Calculated properties

## copper (1 1 1), 12.6-Å-thick slab
PBE results
density of states N(E) averaged over approximately E_F ± 0.2 eV: 0.319 states/eV per atom

## boron nitride, O incorporated on the N sublattice (O_{N}) in a sheet, on 1 of 16 sublattice sites
PBEsol results
work function: 1.43 eV

## TaWN2 (Pmm2), Sb substituting for Ta, 1 in 8
r2SCAN results
density of states N(E) averaged over approximately E_F ± 0.4 eV: 0.310 states/eV per atom

## PdNiSi4 (R-3m, #166)
PBEsol results
length of lattice vector a: 3.938 Å
lattice parameter c: 19.40 Å

## CV2 (P-3m1, #164), neutral H at an interstitial site (H_{i}), biaxial ε_∥ = +2.25% on (0001), 27 atoms/cell
PBE results
density of states N(E) averaged over approximately E_F ± 0.4 eV: 0.615 states/eV per atom

## CsRbSnI6 (F-43m)
r2SCANh results
calculated band gap E_g: 0.72 eV

## W3ZrS8 (P-6m2, #187), Bi incorporated on the S sublattice (Bi_{S}) (site 1 of 4), on 1 of 24 sublattice sites
optB88-vdW results
remark: doubtful: it includes the strain energy of another functional's geometry
substitutional energy: 3.22 eV

## hafnium zirconate (0 1 0) (Pc, #7), 10.5-Å-thick slab
HSE06@PBE results
electron affinity (EA): 2.49 eV

## CdMgZn2Te4 (Pm, #6)
PBEsol results
bulk elastic modulus: 43 GPa

## Al2NP (P3m1), (11-20) surface, 7.0 Å film
HSEsol results
electron affinity (EA): 3.52 eV

## Au5CuSn6 (P-3m1, #164), neutral Sn monovacancy (V_{Sn}) (site 1 of 3), periodic cell with 36 atoms
PBEsol results
density of states N(E) averaged over approximately E_F ± 0.4 eV: 0.366 states/eV per atom

## La2ScTl9 (P-3m1, #164)
PBEsol results
density of states N(E) averaged over approximately E_F ± 0.4 eV: 0.568 states/eV per atom